When a PtSi contact to Cd2SeTe(110) is calculated with r²SCAN with HSE06 band edges (remark: this method failed a lab check: a barrier's change between two contacts on one III–V crystal; this method failed a lab check: a barrier's change between two nitrides or other such compounds on Si or Ge), the electron barrier is -0.182 eV and the hole barrier is 1.28 eV.
When the 1L-PtTe2/Y(0001) interface is calculated with r²SCAN+rVV10 with HSE06 band edges (remark: the sheet didn't stay whole; this method failed a lab check: a barrier's change between two contacts, against spectra), the electron barrier is 0.928 eV and the hole barrier is -0.277 eV.
When P63/mmc Ti2InN(0001) on Fm-3m Rb2Te(111) is calculated with r²SCAN+rVV10 with HSE06 band edges (remark: this method failed a lab check: a barrier's change between two metals on one substrate), the electron barrier is -0.291 eV and the hole barrier is 2.81 eV.
When a Cu contact to BeTe(110) is calculated with r²SCAN with HSE06 band edges (remark: this method failed a lab check: a barrier's change between two contacts on one III–V crystal; this method failed a lab check: a barrier's change between two nitrides or other such compounds on Si or Ge), the electron barrier is 1.77 eV and the hole barrier is 0.637 eV.
We ran r²SCAN+rVV10 with HSE06 band edges on orthorhombic SrNbO3(100) on cubic GaAs(110) (remark: this method failed a lab check: a barrier's change between two metals on one substrate) and found that its electron barrier is 0.152 eV and its hole barrier is 1.15 eV.
We ran r²SCAN+rVV10 with HSE06 band edges on hexagonal Er(10-11) on rhombohedral CdCl2(0001) (remark: this method failed a lab check: a barrier's change between two metals on one substrate; 4f levels left out) and found that its electron barrier is -0.147 eV and its hole barrier is 5.01 eV.
We ran r²SCAN+rVV10 with HSE06 band edges on tetragonal Mo2B(001) on cubic AlP(100) (remark: this method failed a lab check: a barrier's change between two metals on one substrate) and found that its electron barrier is 0.890 eV and its hole barrier is 1.37 eV.
We ran r²SCAN+rVV10 with HSE06 band edges on monoclinic Pd5B2(100) on TiO2(100) (P42/mnm) (remark: this method failed a lab check: a barrier's change between two metals on one substrate) and found that its electron barrier is 0.462 eV and its hole barrier is 2.91 eV.
We ran r²SCAN+rVV10 with HSE06 band edges on monolayer GeSe on ZrSiSe (remark: this method failed a lab check: a barrier's change between two contacts, against spectra) and found that its electron barrier is 1.52 eV and its hole barrier is 0.354 eV.
We ran r²SCAN+rVV10 with HSE06 band edges on orthorhombic NiSi(001) on trigonal GeO2(10-10) (remark: this method failed a lab check: a barrier's change between two metals on one substrate) and found that its electron barrier is 1.56 eV and its hole barrier is 3.88 eV.
When WSi2 on Si(110) is calculated with r²SCAN with HSE06 band edges, the electron barrier is 0.573 eV and the hole barrier is 0.546 eV. Measurements on WSi2 on Si find a Schottky barrier for electrons of 0.65 eV (n-type) and a Schottky barrier for holes of 0.44 eV (p-type).
We ran r²SCAN+rVV10 with HSE06 band edges on cubic Au(100) on cubic SiC2N4(100) (remark: this method failed a lab check: a barrier's change between two metals on one substrate) and found that its electron barrier is 3.74 eV and its hole barrier is 1.83 eV.